Au2Cu2SnSb (I4mm); HSE06; lowest zone-centre optic mode frequency (negative when imaginary) 35.40 cm⁻¹
stibnite (antimony trisulfide); LDA; lowest zone-centre optic mode frequency (negative when imaginary) 27.73 cm⁻¹
AuSnY (P6₃mc); r2SCAN; lowest zone-centre optic mode frequency (negative when imaginary) 63.08 cm⁻¹
strontium triarsenide (C2/m), in the unit cell of BaAs₃; PET-MAD-S 1.6 (machine-learned potential); lowest zone-centre optic mode frequency (negative when imaginary) 49.46 cm⁻¹
C₂CuNa (P4/mmm), (110) biaxial strain, ε = +1%; r2SCAN+D4; lowest zone-centre optic mode frequency (negative when imaginary) 99.77 cm⁻¹
As₃Ga₃InN (Pm), +1.2% strain applied along the [001] axis; r2SCAN; lowest zone-centre optic mode frequency (negative when imaginary) 59.35 cm⁻¹
Sc8CuRuRh2 (I4/mmm); PET-MAD-S 1.6 (machine-learned potential); lowest zone-centre optic mode frequency (negative when imaginary) 56.46 cm⁻¹
Pt₄RuTa (F4̄3m); PBEsol; lowest zone-centre optic mode frequency (negative when imaginary) -72.71 cm⁻¹
CGe₃Si₄ (P4̄m2); r2SCAN; lowest zone-centre optic mode frequency (negative when imaginary) 91.45 cm⁻¹
copper zinc silicon sulfide (Pc), (001) biaxial strain, ε = +0.75%; PBEsol; lowest zone-centre optic mode frequency (negative when imaginary) 68.90 cm⁻¹; orientationally averaged electronic relative permittivity ε_r,∞ 7.777; mean long-wavelength refractive index 2.789
AlGa₂Zr (P4/mmm); r2SCAN; lowest zone-centre optic mode frequency (negative when imaginary) 117.7 cm⁻¹
CN (Pnnm), -4.5% biaxial strain in the (010) plane; HSE06; lowest zone-centre optic mode frequency (negative when imaginary) 379.4 cm⁻¹
ordered AlAs₀.₂Sb₀.₈ (R3m), +2% strain applied along the [11̄00] axis; r2SCAN; lowest zone-centre optic mode frequency (negative when imaginary) 40.54 cm⁻¹
MoNb₃ (Immm); r2SCAN; lowest zone-centre optic mode frequency (negative when imaginary) 167.0 cm⁻¹
CoRuSi₃V (R3m), (0001) biaxial strain, ε = -2%; SevenNet-0 (machine-learned potential); lowest zone-centre optic mode frequency (negative when imaginary) 89.59 cm⁻¹
L12 Pd₃V, +0.75% strain applied along the [111] axis; HISS (remark: not the ground state; doubtful); lowest zone-centre optic mode frequency (negative when imaginary) 134.1 cm⁻¹
Ca₂O₁₀SiSnTi₂ (C2), (010) in-plane biaxial strain of +2.25%, no out-of-plane cell relaxation; HSE06; lowest zone-centre optic mode frequency (negative when imaginary) -256.8 cm⁻¹
Hf₂InN (R3m); PET-OMat-S (machine-learned potential); lowest zone-centre optic mode frequency (negative when imaginary) 76.11 cm⁻¹
LiSr2O6I (R-3); LDA; lowest zone-centre optic mode frequency (negative when imaginary) 53.68 cm⁻¹
Se₃Ti₂ (R3̄c), (0001) biaxial strain, ε = +0.5%; PBEsol; lowest zone-centre optic mode frequency (negative when imaginary) 85.64 cm⁻¹
Ag₂Au₄La₅Y (I4mm); PET-OMat-S (machine-learned potential); lowest zone-centre optic mode frequency (negative when imaginary) 23.03 cm⁻¹
Ni₃V₂ (I4/mmm); HSE06; lowest zone-centre optic mode frequency (negative when imaginary) 120.3 cm⁻¹
CSe₂TaV (P3m1), (112̄0) biaxial strain, ε = +1.5%; r2SCAN+D3(BJ); lowest zone-centre optic mode frequency (negative when imaginary) 104.4 cm⁻¹
AlCo₂Sc₂ (Immm); HSE06; lowest zone-centre optic mode frequency (negative when imaginary) 81.98 cm⁻¹
platinum ditelluride (Pnnm); PET-OMat-S (machine-learned potential); lowest zone-centre optic mode frequency (negative when imaginary) 38.85 cm⁻¹
Ag₂CuNbTe₄ (P4̄2m); r2SCAN; lowest zone-centre optic mode frequency (negative when imaginary) 40.93 cm⁻¹; lattice thermal conductivity (κ_xx + κ_yy + κ_zz)/3 at 300 K 2.983 W/m-K; lattice contribution to the thermal conductivity normal to the c axis at 300 K 2.661 W/m-K; lattice thermal conductivity parallel to c (300 K) 3.626 W/m-K; κ_l,avg (300 K, no isotope scattering) 3.005 W/m-K
Au₂Mg₃Pt (P4/mmm); PBEsol; lowest zone-centre optic mode frequency (negative when imaginary) 60.57 cm⁻¹; phonon-limited basal-plane resistivity at 300 K 6.340 μΩ·cm; c-axis electron-phonon resistivity at 300 K 7.720 μΩ·cm; λ_e-ph 0.320; electron mean free path at 300 K 16.36 nm
Ag₅Cu₂ (C2/m); PBEsol; lowest zone-centre optic mode frequency (negative when imaginary) 76.12 cm⁻¹
AgK₂O₂Rb (I4/mmm); PBEsol; lowest zone-centre optic mode frequency (negative when imaginary) 58.38 cm⁻¹; lattice thermal conductivity (κ_xx + κ_yy + κ_zz)/3 at 300 K 1.404 W/m-K; lattice contribution to the thermal conductivity normal to the c axis at 300 K 1.247 W/m-K; lattice thermal conductivity parallel to c (300 K) 1.716 W/m-K; κ_l,avg (300 K, no isotope scattering) 1.409 W/m-K; orientationally averaged electronic relative permittivity ε_r,∞ 3.506
Ca2TlIO6 (R3); MACE-MPA-0 (machine-learned potential); lowest zone-centre optic mode frequency (negative when imaginary) 71.17 cm⁻¹
ReB2-type ruthenium diboride; HSEsol; lowest zone-centre optic mode frequency (negative when imaginary) 186.2 cm⁻¹
Sr2CaGaN3 (P4/mmm), +5.4% shear strain between [110] and [001]; PBEsol; lowest zone-centre optic mode frequency (negative when imaginary) 50.32 cm⁻¹